DFT results

LAK on r²SCAN geometries run on amorphous GaZnO_x (Ga/Zn = 1/2), Zn atom (with a share of the trapped electrons; neighbours O at 1.88 and 2.01 Å; nearest metal Ga at 2.34 Å; 1.53 Å from the defect) at an O vacancy (charge 0; the missing O was bonded to 2 Ga and 1 Zn; nearest metals Zn at 1.5 Å, Ga at 1.9 Å, Ga at 2.4 Å, Ga at 2.9 Å and Zn at 3.2 Å) (remark: such values missed their lab check; a learned potential made the glass; includes a lasting rearrangement of the glass) finished: ⁶⁷Zn quadrupole coupling constant (C_Q) = 48.7 MHz, asymmetry ηQ of the quadrupole coupling tensor = 0.34
PBEsol run on supported Au_2 cluster on 1L PtSe₂ (1T polytype), most stable structure located, not reacted with the substrate (remark: the same calculation in r2SCAN+rVV10 missed its lab check) finished: cluster binding energy per atom vs. separated adatoms on the surface (positive = bound) = 0.40 eV, ΔE for detaching one adatom to infinite separation on the surface = 0.80 eV, ΔE per atom relative to bulk metal = 1.64 eV, mean adsorption energy per atom relative to free atoms (positive = exothermic) = 2.10 eV
rev-vdW-DF2 run on CH₃CH(CH₃)OH* decomposition to CH₃CH(CH₃)O* and H* on the (110) face of molybdenum carrying 2.3 acetylacetonate groups per square nanometer, 1.75 nm² cell, acac: acetylacetonate (remark: the layer has a lower arrangement that the search missed) finished: O–H distance in the transition state, breaking bond = 1.21 Å, TS imaginary mode frequency with a frozen slab (absolute value) = 1228 cm-1, total net Bader charge of the adsorbed species in the TS geometry = -0.33 e, ΔZPE‡ (forward) = -0.19 eV
LDA run on Ba₄Ti₃O₁₀ (Ruddlesden-Popper), (001) thin film, biaxial strain ε = +2%, Fmm2 symmetry (remark: not checked against measurements) finished: elastic strain energy relative to the stress-free state = 110.1 meV per formula unit, in-plane stress (σxx + σyy)/2 (tensile positive) = 3.5 GPa
PBEsol ΔSCF on HSE06 geometries run on SiO2 on Si(001), Si atom (bonded to 4 Si at 2.35 to 2.54 Å; 4.2 Å from the defect's centre; 6.6 Å into the Si from the other interface) at interstitial H (charge -1; 8.9 Å into the Si from the interface) in a stack (remark: atoms' shifts narrowly missed their lab check; one small model of the interface; the frozen core made Si's shifts 12% too large in test molecules) finished: Si 2p XPS chemical shift from the mean binding energy inside the defect-free silicon = -0.65 eV, Si 2p core-level shift in the initial-state approximation, relative to the average for atoms inside the silicon in the absence of the defect = -0.56 eV, Si 2p BE shift due to core-hole screening, relative to the mean line inside the Si in the absence of the defect = -0.09 eV
TASK on r²SCAN geometries run on O-doped cubic BN (F-43m) with 1.56% of the N sites substituted (1.3×10²¹ cm⁻³), periodically repeated neutral dopants, lattice constants fixed at the undoped r2SCAN values, no SOC (remark: the same calculation in HSE06 missed its lab check) finished: calculated change in the gap between the host-like VBM and CBM on doping = -0.052 eV
ωB97M-V//ωB97X-D3(BJ) run on gaseous Sc(iPr)Cl, name: chloro(isopropyl)scandium (remark: not checked against measurements) finished: EA (adiabatic, to the rearranged anion) = 0.91 eV
r²SCAN on HSE06 geometries run on HfZrO₄ (space group Pc), pair made of Si at the Hf position and La at the Zr position, spin-1/2 center of approximate C1 symmetry in the 0 charge state, polar o-phase, Hf and Zr ordered on alternate (001) planes (remark: a lower, rearranged state exists) finished: integrated spin density summed over all Hf sites = -0.02 electrons, integrated spin density summed over all La sites = 0.00 electrons, integrated spin density summed over all O sites = 1.03 electrons, integrated spin density summed over all Si sites = 0.00 electrons, integrated spin density summed over all Zr sites = -0.01 electrons
HSE06 run on substitutional aluminum (Al_Zr) near the interface in an amorphous ZrO₂-on-Al₂O₃ stack, both layers amorphous, layer: amorphous ZrO₂, distance from interface 1: 4.7 Å, bonded atoms: 6 O (remark: one site in one model; involves a charge at which the stack's own anions bond to each other; not converged with the cell's size; this method missed its lab check) finished: (+1/-1) charge transition level above the a-ZrO₂ VBM = 1.14 eV, trap level (+1/-1) below EC of a-ZrO₂ = 3.92 eV, (+1/-1) charge transition level above the a-Al₂O₃ VBM = 1.17 eV, trap level (+1/-1) below EC of a-Al₂O₃ = 4.27 eV
r2SCAN run on amorphous InGaO_x (In/Ga = 1/5), O atom (bonded to 3 Ga; 2.93 Å from the defect) at an O vacancy holding one H (charge -1; as H on metal; the missing O was bonded to 3 Ga; nearest metals Ga at 2.0 Å, Ga at 2.2 Å, Ga at 2.2 Å, Ga at 3.4 Å and In at 3.5 Å) (remark: such values missed their lab check; a learned potential made the glass; it may ionize in a larger cell; metals trap two of the electrons, and in HSE06 such forms are almost never as stable as charge +1) finished: ¹⁷O NMR quadrupolar coupling parameter C_Q = 6.41 MHz, asymmetry ηQ of the quadrupole coupling tensor = 0.64
r²SCAN ΔSCF on r²SCAN+rVV10 geometries run on clean (101̄0) surface of wurtzite ZnO, F atom (in F5Mo; bonded to Mo, and to Zn of the surface; F-Mo 2.09 Å, F-surface Zn 1.94 Å) of reacted MoF6 (split into F5MoO (with O from the slab, on Zn) and F (on Zn)), 0.75 nm⁻² coverage (remark: its lab check passed, but had no case like this; other products may be lower) finished: EB(F 1s) (adsorbate-free surface E_vac = 0, calibrated to one experimental line) = 689.73 eV
PBEsol on HSE06 geometries run on polar-oriented Al₀.₂₅Ga₀.₇₅N with Si₃N₄ overlayers, N vacancy (charge 0; spin moment 1 μB; 5.8 Å into the Al0.25Ga0.75N from the interface at the N face (000-1) of Al0.25Ga0.75N; nearest its centre are Al at 1.8 Å, Ga at 1.8 Å and Ga at 1.9 Å) in a stack (remark: atoms' shifts narrowly missed their lab check; one small model of the interface) finished: defect-induced Al 2p BE shift in the initial-state approximation (one atom, 1.8 Å from the defect center) = 0.50 eV, defect-induced Ga 2p BE shift in the initial-state approximation (one atom, 1.8 Å from the defect center) = -0.08 eV, defect-induced Ga 2p BE shift in the initial-state approximation (one atom, 1.9 Å from the defect center) = -0.11 eV, defect-induced Al 2p BE shift in the initial-state approximation (one atom, 2.5 Å from the defect center) = 0.27 eV, initial-state ΔBE of N 1s induced by the defect, mean of 2 atoms at 3.1 Å from the defect's centre, the 3rd most positive of 3 sorts at that distance = -0.03 eV, defect-induced initial-state N 1s binding-energy shift for one atom 3.1 Å from the defect center (2nd highest value among 3 site types at that distance) = 0.01 eV
HSE06 run on interstitial N₂ molecule in a-InZnO with In:Zn = 1:3, at a site beside a void where it rests at charge 0 as an N2 molecule, with N bonded to In at 2.47 Å, and N bonded to Zn at 2.18 Å, Fermi level at the conduction band minimum, against N2 gas (remark: a learned potential made the glass; not checked against measurements; without dispersion; one site in one model; includes a lasting rearrangement of the glass) finished: energy of formation for charge state 0 = 1.88 eV
r²SCAN+rVV10 on rev-vdW-DF2 geometries run on pristine (110) surface of rutile TiO₂, ordered monolayer of the sulfonic acid C18H38O3S (R-SO3H → RSO3* + H*, R = octadecyl, H* on a surface anion), 3.49 × 10¹⁴ molecules/cm², 2 per cell (remark: not checked against measurements; sensitive to the slab's thickness) finished: average reaction energy per adsorbate (uncoated surface and gas as reference, negative = favourable) = -3.50 eV
ωB97X-D3(BJ) run on gaseous TiPh(OMe)3⁺, doublet, cation of: trimethoxo(phenyl)titanium finished: energy of zero-point vibrations = 5.895 eV
r2SCAN run on Pd₂Si (space group P6̄2m), Na hopping between interstitial positions (remark: not checked against measurements) finished: diffusion barrier along [001] = 2.58 eV, solution energy at the highest saddle point, relative to bulk Na = 3.62 eV
r²SCAN with a full core hole run on amorphous InZnO_x (In/Zn = 1/1), O atom (neighbours Zn at 2.03 Å (which has 4 O), Zn at 2.03 Å (4 O), In at 2.12 Å (5 O), In at 2.21 Å (5 O)), quenched sample no. 7, free of defects, convolved with a 1 eV broadening function, energies calibrated on the observed peak of ZnO (remark: such values missed their lab check; a learned potential made the glass) finished: oxygen K-edge photoabsorption onset (defined by σ reaching 0.25 Mb) = 531.37 eV, intensity-weighted mean energy of the O K-edge absorption (528–548 eV) = 538.34 eV, position of the 1st of 4 absorption peaks at the O K edge = 532.4 eV, energy of the 2nd of 4 maxima in the oxygen K-edge X-ray absorption spectrum = 534.8 eV, O K-edge XAS peak energy E_peak (3rd of 4) = 538.1 eV, energy of the 4th of 4 peaks in the oxygen K-edge X-ray absorption spectrum = 543.3 eV
r²SCAN+rVV10 run on a 5-atom Ir cluster on TiN(111), with a full layer of NH in the places of the next N (remark: an idealized termination; this method missed its lab check; reactions weren't searched for, so a lower one may exist) finished: energy of a surface-bond-breaking form relative to the ground-state intact form = -3.16 eV
r²SCAN with half a core hole run on a-InGaZnO₄ obtained at a quenching rate of 270 K ps⁻¹, O atom (of those within 4 Å) whose 1s level changes most at an O vacancy (charge 0) (remark: such values missed their lab check; a learned potential made the glass; some sites may ionize in a larger cell; some sites aren't minima in HSE06; some sites include a lasting rearrangement of the glass) finished: mean E_onset at the O K edge (3 sites bonded to 2 In + 2 Zn, threshold 0.25 Mb, broadening 1 eV, calibrated to expt. ZnO peak) = 531.10 eV, mean O K-edge absorption onset over the 4 sites bonded to 3 In (cross-section threshold 0.25 Mb, 1 eV broadening, calibrated to the measured ZnO peak) = 530.75 eV, mean O K-edge absorption onset over the 3 sites bonded to 1 In, 1 Ga and 1 Zn (cross-section threshold 0.25 Mb, 1 eV broadening, calibrated to the measured ZnO peak) = 531.03 eV, O K-edge XAS centroid (528–548 eV, 1 eV broadening, calibrated to the measured ZnO peak, averaged over 32 sites) = 538.67 eV, centroid energy Ec of the O K-edge X-ray absorption spectrum (integration window 528–548 eV, 1 eV broadening, measured ZnO peak as energy calibrant, smallest value for 32 sites) = 537.86 eV, center of gravity of the O K-edge absorption spectrum between 528 and 548 eV (broadened by 1 eV, calibrated against the measured peak of ZnO, highest of 32 sites) = 539.34 eV
PBEsol + harmonic transition-state theory on rescaled r²SCAN geometries and vibrations run on WN (space group Pm3̄m), F hopping between interstitial positions, lowest-energy state has F occupying a N site with that N displaced, partial pressures of HF and H₂ both 1 bar, assuming dilute solution and no compound (remark: not checked against measurements; the lowest interstitial has a host atom off its site, which may take a high barrier to reach; in the undisturbed crystal it would dissolve less, bind to vacancies much more strongly and perhaps move faster; a lower path may have been missed; reaching this path from the most stable site may cost more) finished: log10 permeability in atoms/(m·s) at 100 °C = -68.8, log10 permeability in atoms/(m·s) at 400 °C = -30.1, log10 permeability in atoms/(m·s) at 800 °C = -12.1
transition-state theory on r²SCAN+rVV10 run on amorphous Zn2SiO4, reaction Si-O + H2 → Si-H + H-O of one molecule with one Si-O bond, at one 1.65 Å bond picked for a low product, with the attacked Si bonded to 4 O, and the leaving O to 1 Si and 2 Zn at angles of 91° and 111° to the bond (remark: not checked against measurements; a learned potential made the glass; other bonds change too; the search is unsure in glasses with a metal; reducing the cations instead may be far more favourable; no tunnelling or back reaction) finished: log10 of the rate constant in s⁻¹ from the pre-reaction complex at 400 °C = -1.8, decadic logarithm of the rate in s⁻¹, normalised per bond, with the dissolved molecules in equilibrium with 1 bar of gas at 400 °C = -9.3, log10 of the rate constant in s⁻¹ from the pre-reaction complex at 900 °C = 4.0, decadic logarithm of the rate in s⁻¹, normalised per bond, with the dissolved molecules in equilibrium with 1 bar of gas at 900 °C = -2.6
HSE06-D3(BJ)//r²SCAN+rVV10 run on α-AlF3(01-12) at its fivefold site, ligand transfer F* + AlCl(CH3)2 → Cl* + AlF(CH3)2, which hands Cl to a top Al atom (originally bonded to 5 F; already with 2 Cl in place of as many F), 1.92 nm² cell (remark: not checked against measurements; other bonds change too) finished: energy of the adsorbed product state with respect to the separated reactants = -0.77 eV
PBEsol run on α-cristobalite SiO2(101) with 4.9 single silanols per nm², band of the O-H stretch of OH bonded to Hf (the 3rd highest in wavenumber of 3 such; one mode per cell) at the reacting site before the step Hf-O-H* + Zr(NMe2)4 → Hf-O-Zr(NMe2)3* + HNMe2 (earlier: HfCl4 binds at O-H and loses Cl as HCl, then H2O replaces the grafted group's Cl with OH, releasing HCl (three times)), 1.6 nm² cell (remark: not checked against measurements) finished: IR intensity per cell from the dynamic dipole normal to the surface = 23 km/mol
PBEsol on HSE06 geometries run on monoclinic HfO2 (space group P21/c), Sc on Hf's site next to Ta on Hf's site, charge +1, spin 1/2, about C1 symmetry finished: integrated spin density summed over all Hf sites = -0.04 electrons, integrated spin density summed over all O sites = 1.05 electrons, integrated spin density summed over all Sc sites = -0.01 electrons, integrated spin density summed over all Ta sites = 0.00 electrons